| Crystal | System | Theory | Remark | Isotropic ²⁹Si hyperfine parameter A_iso [MHz] | ²⁹Si dipolar hyperfine coupling T (A∥ = a_iso + 2T) [MHz] |
|---|---|---|---|---|---|
| 4H-SiC | defect pair of a vanadium atom occupying a silicon lattice site and a carbon monovacancy, 4H polytype, charge -2, spin 1/2, on the hexagonal site of C and the quasi-cubic site of Si, about Cs symmetry, nucleus: Si with 3 C at 1.91 to 1.92 Å and 1 V at 2.49 Å, 2.49 Å from the atom with the most spin | HSE | the isotropic part lacks core polarization | 135 | 10.2 |
| diamond cubic Si | bismuth-vacancy complex (BiSi–VSi), charge +1, spin 1, about Cs symmetry, nucleus: Si with 3 Si at 2.34 to 2.36 Å and 1 Bi at 2.74 Å, 4.5 Å from the atom with the most spin, mean of 2 alike | DD-PBE0 on HSE06 geometries | the ground state is unsure; the isotropic part lacks core polarization | -24.3 | -6.52 |